First-principles data

When Sr2NiSi3 (Fmmm) is calculated with DFT (r2SCAN) (remark: metallic, and in good metals electrons carry most of the heat), the K/μ is 1.41, the longitudinal speed of sound is 5.85 km/s, the transverse elastic wave velocity vt is 3.53 km/s, the mean sound speed is 3.90 km/s, the Debye temp. is 413 K and the lower limit of lattice thermal conductivity is 0.91 W m-1 K-1.

We ran DFT (r2SCAN) on TiAuZn (P63/mmc) and found that its spectral reflectance R(λ) at 450 nm is 50 %, its spectral reflectance R(λ) at 550 nm is 59 %, its spectral reflectance R(λ) at 633 nm is 62 % and its spectral reflectance R(λ) at 650 nm is 62 %.

We ran hybrid DFT (HSE06) on CsK2CoO2 (I4/mmm) and found that its computed band-gap energy is 2.66 eV.

When Sr2GaSnAs (P21/m) is calculated with r2SCAN+rVV10, the shear modulus of elasticity is 21.1 GPa, the Young's modulus is 52.6 GPa, the lateral contraction ratio ν is 0.25, the density ρ is 4.67 g/cm3, the inverse volume compressibility is 33.8 GPa and the universal elastic anisotropy index is 0.68.

When Nd3UO6Cl3 (P63/m) is calculated with DFT (r2SCAN) (remark: 4f levels left out), the computed min. direct gap is 1.70 eV, the computed band gap including spin-orbit coupling is 1.43 eV and the computed minimum vertical band gap in the presence of SOC is 1.43 eV.

We ran r2SCAN+rVV10 on K2MgSnSe4 (I-42m) and found that its density of states effective mass for electrons is 0.43 mₑ, its Nc at 300 K is 7.1e+18 cm⁻³, its energy difference between the first and second conduction bands is 2.28 eV, its mh* is 0.98 mₑ, its hole DOS effective mass is 3.0 mₑ and its 300 K effective density of valence-band states NV is 1.3e+20 cm⁻³.

When Na3Tl3CdCl8 (R-3m) is calculated with r2SCAN+rVV10, the ΔHf is -1.60 eV per atom.

We ran r2SCAN shifted to the HSE06 gap on BaSiTeO6 (P312) and found that its ordinary refractive index at 589 nm is 1.81 and its refractive index nc at 589 nm is 1.77.

When Sc3NiPt2 (P-3m1) is calculated with DFT (r2SCAN), the volume per atom is 17.1 Å3/atom.

When AlRuO4 (P21/c) is calculated with DFT (r2SCAN), the density of states effective mass for electrons is 9.4 mₑ, the Nc at 300 K is 7.3e+20 cm⁻³, the spacing of the two lowest conduction bands in the spin channel of the CBM is 0.00 eV, the mh* is 3.0 mₑ, the hole DOS effective mass is 9.2 mₑ and the 300 K effective density of valence-band states NV is 7e+20 cm⁻³.

When Y3Ir2In (P4/mmm) is calculated with DFT (r2SCAN), the magnetic moment per atom is 0.00 μB per atom.

When Pr3Ni (Pnma) is calculated with DFT (r2SCAN), the average QTAIM charge of Pr is 0.59 e and the average QTAIM charge of Ni is -1.77 e.

When Tl2Zr2SnSe6 (C2/m) is calculated with hybrid DFT (HSE06), the computed min. direct gap is 1.81 eV, the computed band gap including spin-orbit coupling is 1.44 eV and the computed minimum vertical band gap in the presence of SOC is 1.77 eV.

We ran DFT (r2SCAN) on AgInMo2O8 (P-3m1) and found that its molybdenum 4d occupation number per atom is 3.4, its molybdenum 4d band centre (filled states only, valence band top at zero) is -4.33 eV, its oxygen 2p occupation number per atom is 4.8 and its oxygen 2p band centre (filled states only, valence band top at zero) is -2.71 eV.

When KTlNiCl6 (P-31c) is calculated with r2SCAN+U+rVV10, the energy above hull (E_hull) is 15 meV/atom, the density ρ is 3.48 g/cm3 and the ΔEf with SOC is -1.221 eV per atom.

We ran r2SCAN+U shifted to the HSE06 gap on Co2(AsO4)Cl (P21/m) and found that its n(589 nm) at 28° from c is 1.86, its RI at 589 nm (along b) is 1.86 and its refractive index at 589 nm in a direction 29° from the a axis is 1.92.